Calculated properties

We ran DFT-r2SCAN on La$_{2}$Pd$_{5}$Sn (I4mm, no. 107) and found that its principal EFG component V$_{zz}$ at the La site is 5.14 ×10²¹ V/m², its asymmetry parameter η of the La EFG tensor is 0.65, its La NQCC (absolute value) is 25.6 MHz, its La NQR frequency ν$_{NQR}$ (highest line) is 5.24 MHz, its principal EFG component V$_{zz}$ at the Sn site is 5.52 ×10²¹ V/m² and its asymmetry parameter η of the Sn EFG tensor is 0.00.